compound & space group & system & theory & remark & E_abs for electron photoemission to the conduction band from q = -2 (vertical) [eV] \\
\hline
monoclinic HfO2 & P21/c & Nb on Hf's site next to Si on Hf's site, net spin 2 μB at charge -1 and 1 μB at charge -2, in a metastable form at charge -2 & r²SCAN & such energies were too low in their lab check & 0.76 \\